{"formula": "wurtzite magnesium sulfide", "case": "(10-10) surface plane, 7.0 Å film", "xc": "LAK", "theoretical bandgap energy [eV]": 3.97}